trigonal Ni₂Cu₇Sn₃ in #156 (under an applied pressure of 20 GPa) was studied in DFT-r2SCAN, where its volume change equals -10.27 %.